Calculated properties

Compound & Space group & System & Theory & Result \\
\hline
HfSeTe & P2_1/m & - & MS-PBEl & calculated band gap Eg 0.00 eV \\
Cu6Zn & R-3 & (10-11)-oriented surface, d_slab = 12.7 Å & r2SCAN+D3(BJ) & near-Fermi-level density of states (DOS, window half-width ≈ 0.2 eV) 0.297 states/eV per atom \\